Simulation summary

The reaction Ti(NMe2)4 → C8H23N4Ti* + H* (by C-H scission; Ti(NMe2)4 = tetrakis(dimethylamido)titanium) at a full inhibitor layer of (dimethylamino)trimethylsilane (bound by SiMe3(NMe2) → SiC5H14N* + ½ H2; 1.9 per nm²) on bare Ru(0001) (1.57 nm² cell, gas at 10 Pa) was studied in transition-state theory on optB88-vdW//r2SCAN+rVV10 (remark: not checked against measurements; the inhibitors move aside, over an unknown barrier; with estimated vibrations), where its Arrhenius E_a of the reaction from the adsorbed state at 250 °C equals 1.26 eV, its log10(k/s⁻¹) from the adsorbed state at 250 °C equals -4.0, its log10(k_−1/s⁻¹) for the reverse step at 250 °C equals 7.8 and its log10 of the reactive uptake coefficient at 250 °C equals -15.9.
The reaction [CHO2]* + MoCl5 → Cl* + [CHO2]MoCl4* at a full inhibitor layer of HCOOH (bound by HCOOH → CHO2* + ½ H2; 5.6 per nm²) on clean TiN(100) (1.78 nm² supercell, gas pressure 10 Pa) was studied in transition-state theory on optB88-vdW//r2SCAN+rVV10 (remark: not checked against measurements; each molecule is taken to wait as the bound ion; from a constrained structure, not a true saddle; the adsorbed precursor is ionized, so this holds only at about one per cell; with estimated vibrations), where its Arrhenius E_a of the reaction from the adsorbed state at 400 °C equals 1.16 eV, its log10(k/s⁻¹) from the adsorbed state at 400 °C equals 2.6 and its log10(r_fwd / s⁻¹) per site at 400 °C, reverse reaction neglected equals -1.1.
Within transition-state theory on HSE06-D3(BJ)//r2SCAN+rVV10, the reaction [C2F3O2]* + Ru(tmm)(CO)3 → [C2F3O2]Ru(tmm)(CO)2* + CO (Ru(tmm)(CO)3 = tricarbonyl(trimethylenemethane)ruthenium) at a full inhibitor layer of CF3COOH (bound by CF3COOH + OH* → C2O2F3* + H2O; 3.4 per nm²) on amorphous SiO2 with 4.1 OH per nm² (1.45 nm² cell, gas at 10 Pa) (remark: not checked against measurements; an unconfirmed saddle; one patch of a glass that a learned potential made; the slab has a lower form; with estimated vibrations) is found to have an Arrhenius E_a of the reaction from the adsorbed state at 250 °C of 1.86 eV, a log10(k/s⁻¹) from the adsorbed state at 250 °C of -6.0, a log10(k_−1/s⁻¹) for the reverse step at 250 °C of 7.6 and a log10 of the reactive uptake coefficient at 250 °C of -19.7.
Within transition-state theory on optB88-vdW//r2SCAN+rVV10, the reaction OH* + AcOH → OAc* + H2O (AcOH = acetic acid) on amorphous HfO2 surface with an OH density of 6.7 nm⁻² (1.19 nm² supercell, gas pressure 10 Pa) (remark: r2SCAN+rVV10 missed its lab check on sticking probabilities; one patch of a glass that a learned potential made; with estimated vibrations) is found to have an Arrhenius E_a of the reaction from the adsorbed state at 250 °C of 0.22 eV, a log10(k/s⁻¹) from the adsorbed state at 250 °C of 11.0, a log10(k_−1/s⁻¹) for the reverse step at 250 °C of 13.0 and a log10 of the reactive uptake coefficient at 250 °C of 0.0.
Within transition-state theory on HSE06-D3(BJ)//r2SCAN+rVV10, the reaction O-H* + Hf(MeCp)2Me(OMe) → O-Hf(MeCp)2(OMe)* + CH4 (Hf(MeCp)2Me(OMe) = methoxo(methyl)bis(methylcyclopentadienyl)hafnium) on amorphous Ta2O5 surface with an OH density of 4.7 nm⁻² (1.27 nm² supercell, gas pressure 10 Pa) (remark: r2SCAN+rVV10 missed its lab check on sticking probabilities; one patch of a glass that a learned potential made; the adsorbed molecule has a nearly broken bond; the slab has a lower form) is found to have an Arrhenius E_a of the reaction from the adsorbed state at 250 °C of 0.59 eV and a log10(k/s⁻¹) from the adsorbed state at 250 °C of 6.8.
The reaction HfCl4 → HfCl3* + Cl* at a full inhibitor layer of (dimethylamino)trimethylsilane (bound by SiMe3(NMe2) → SiC5H14N* + ½ H2; 2.0 per nm²) on clean Cu(100) (1.01 nm² supercell, gas pressure 10 Pa) was studied in transition-state theory on optB88-vdW//r2SCAN+rVV10 (remark: not checked against measurements; from a constrained structure, not a true saddle; the inhibitors move aside, over an unknown barrier; the top may be a constrained point on the way into the layer; with estimated vibrations), where its Arrhenius E_a of the reaction from the adsorbed state at 250 °C equals 1.20 eV, its log10(k/s⁻¹) from the adsorbed state at 250 °C equals 1.9, its log10(k_−1/s⁻¹) for the reverse step at 250 °C equals 3.3 and its log10(r_fwd / s⁻¹) per site at 250 °C, reverse reaction neglected equals -1.3.
Within transition-state theory on r2SCAN+rVV10, the reaction N-H* + RuCp2 → N-Ru(C5H5)* + CpH (RuCp2 = bis(cyclopentadienyl)ruthenium) at a full inhibitor layer of butanal (bound by butanal → C4H8O*; 0.9 per nm²) on amorphous Si3N4 with 4.3 NH2 and 4.3 NH per nm² (1.16 nm² cell, gas at 10 Pa) (remark: not checked against measurements; its edge-sharing tetrahedra may be unusually reactive; one patch of a glass that a learned potential made; the slab has a lower form; with estimated vibrations) is found to have an Arrhenius E_a of the reaction from the adsorbed state at 250 °C of 2.44 eV, a lg(A/s⁻¹) for the forward reaction of the adsorbed reactant, T = 250 °C of 11.8, a log10(k/s⁻¹) from the adsorbed state at 250 °C of -11.7, a log10(k_−1/s⁻¹) for the reverse step at 250 °C of 7.4, a k_B T² d ln k_des/dT for the gaseous product at 250 °C of 1.11 eV and a log10(ν_des / s⁻¹) of the gaseous product at 250 °C of 18.4.
Within transition-state theory on optB88-vdW//r2SCAN+rVV10, the reaction Mo(NtBu)2(NMe2)2 → Mo(NtBu)2(NMe2)* + NMe2* (Mo(NtBu)2(NMe2)2 = bis(tert-butylimido)bis(dimethylamido)molybdenum) at a full inhibitor layer of pyridine (bound by pyridine → C5H4N* + ½ H2; 4.6 per nm²) on clean Mo(110) (1.54 nm² supercell, gas pressure 10 Pa) (remark: not checked against measurements; from a constrained structure, not a true saddle; with estimated vibrations) is found to have an Arrhenius E_a of the reaction from the adsorbed state at 250 °C of 4.35 eV, a log10(k/s⁻¹) from the adsorbed state at 250 °C of -33.4 and a log10 of the reactive uptake coefficient at 250 °C of -44.7.